Calculated properties

Crystal; Space group; Method; Remark; Density ρ [g/cm3]
tetragonal Sr2Pd4Bi3As (strontium palladium bismuth arsenide); P-4m2, #115; DFT-r2SCAN; -; 8.92
Ag2In2Ga; C2/m; DFT-r2SCAN; elastically unstable; 8.03
orthorhombic BaTiAs2 (barium titanium arsenide); Cmcm, #63; r²SCAN+rVV10; elastically unstable; 5.34
tetragonal Ti-Co-Ni compound Ti2CoNi9; P4/mmm, #123; DFT-r2SCAN; -; 8.46